DFT results

| Crystal | Space group | Functional | Result |
|---|---|---|---|
| Sr2Pd3Sb2 | P21/c | r2SCAN+rVV10 | Bader partial charge averaged over Sr sites 1.40 e; Bader partial charge averaged over Pd sites -0.69 e; Bader partial charge averaged over Sb sites -0.37 e |
| monoclinic SrPt2Bi2 | #11 | r2SCAN+rVV10 | Bader partial charge averaged over Sr sites 1.45 e; Bader partial charge averaged over Pt sites -1.04 e; Bader partial charge averaged over Bi sites 0.31 e |